HfWO4 (space group P4/mmm) by MACE-MPA-0 (machine-learned potential) -> volume 10.8 Å³/atom
delta′-NbN (space group P63/mmc), starting model isostructural with NiAs by PBEsol (remark: doubtful: it includes the strain energy of another functional's geometry) -> energy relative to the P63/mmc structure -35.57 meV/atom